DFT results

At the rev-vdW-DF2 level, the band of the O-H stretch of weakly hydrogen-bonded OH bonded to Si (the lower in wavenumber of 2 such; 2 modes per cell) at the reacting site before the step O-H* + SiMe3(OMe) → O-SiMe2(OMe)* + CH4 on α-cristobalite SiO2(101) with 4.9 single silanols per nm² (1.6 nm² cell) (remark: not checked against measurements) shows an infrared intensity (per cell, field normal to the surface) of 33 km/mol.